HSE06 on r²SCAN geometries gives an O atom (bonded to 2 In and 1 Ga; 3.90 Å from the defect) at an O vacancy (charge +2; the missing O was bonded to 2 In and 2 Zn; nearest metals In at 2.4 Å, Zn at 2.4 Å, In at 2.4 Å, Zn at 2.5 Å and Zn at 3.2 Å) in amorphous InGaZnO4 (cooled at 270 K/ps) (remark: such values missed their lab check; a learned potential made the glass) a ¹⁷O NMR quadrupolar coupling parameter C_Q of 5.78 MHz. HSE06 on r²SCAN geometries gives an O atom (bonded to 2 In, 1 Ga and 1 Zn; 3.92 Å from the defect) at interstitial H (charge -1; as H on metal; nearest metals Ga at 1.7 Å, Zn at 1.7 Å, Ga at 2.5 Å, Zn at 2.7 Å and Ga at 3.0 Å) in amorphous indium gallium zinc oxide with an atomic ratio of In:Ga:Zn = 1:2:1 (remark: such values missed their lab check; a learned potential made the glass; usually not the lowest form at this charge; includes a lasting rearrangement of the glass) a ¹⁷O NMR quadrupolar coupling parameter C_Q of -1.55 MHz.